Computed values

1. bare Cu(111), Br atom (bonded to 3 Cu of the surface; one of 2 alike) of reacted GeBr4 (split into Br2Ge (on Cu) and 2 × Br (on Cu)), coverage 1.14 per nm²: PBEsol ΔSCF on r2SCAN+rVV10 geometries (remark: not checked against measurements; other products may be lower) core-level Br 3d5/2 binding-energy shift (relative to Br bonded to Ge in gaseous GeBr4, after adding the adsorbate-free surface's work function) -2.69 eV